(101) surface of α-cristobalite SiO₂ with a single-silanol density of 4.9 nm⁻², etch step (*O)3Sn(OH) + HF(g) + H2O(g) → (*O)3SnF + H2O(g) + H2O(g) (HF replacing OH, with H2O as the proton's relay; Sn in place of the reacting Si atom), 1.63 nm² cell
functional: r2SCAN+rVV10
length of the new Sn-F bond in the product: 1.90 Å

O-precovered Ru(0001) (0.25 ML, hcp sites, 2×2), Ru atom (bonded to 10 C) of intact adsorbed (2,4-dimethylpentadienyl)(ethylcyclopentadienyl)ruthenium, coverage 0.99 per nm²
functional: PBEsol ΔSCF on r2SCAN+rVV10 geometries
remark: not checked against measurements; less sure for a transition metal in a compound
core-level Ru 3d5/2 binding-energy shift (relative to Ru bonded to 10 C in gaseous Ru(EtCp)(dmpd), after adding the adsorbate-free surface's work function): 0.24 eV

amorphous InGaZnO₄ quenched at 270 K/ps, O atom (neighbours Ga at 1.87 Å (which has 4 O), In at 2.12 Å (4 O), In at 2.16 Å (5 O); 2.61 Å from the defect) at an O vacancy holding one H (charge +1; as H on metal; the missing O was bonded to 2 In, 1 Ga and 1 Zn; nearest metals Ga at 1.8 Å, In at 2.2 Å, In at 2.3 Å, Zn at 2.4 Å and In at 3.6 Å)
functional: DFT-r2SCAN
remark: not checked against measurements; a learned potential made the glass; without the cell's charged background, about 0.2 eV higher per unit of positive charge; with the core hole its sign may differ
initial-state O 1s binding-energy shift (relative to its element's mean in the defect-free film): 0.68 eV
initial-state O 1s binding-energy shift (relative to the same atom without the defect): 0.64 eV

baddeleyite-type HfO₂, defect pair of a vacant O site and O-site F, charge 0, spin 1/2, on the O site with 4 Hf at a mean 2.20 Å and the O site with 3 Hf at a mean 2.08 Å, about C1 symmetry, nucleus: Hf with 7 O at 2.04 to 2.26 Å, 5.75 Å from the atom with the most spin
functional: PBEsol on HSE06 geometries
net spin on the atom (in its Voronoi cell): 0.013 electrons

diamond cubic Si, defect pair of a Co interstitial defect and substitutional Al, charge 0, spin 1, about C3v symmetry, nucleus: Si with 3 Si at 2.35 Å, 1 Al at 2.47 Å and 1 Co at 2.70 Å, 2.7 Å from the atom with the most spin, mean of 3 alike
functional: r2SCAN on HSE06 geometries
remark: the isotropic part lacks core polarization
isotropic ²⁹Si hyperfine coupling a: -18.1 MHz
axial ²⁹Si hyperfine coupling b (A∥ = a + 2b): -1.65 MHz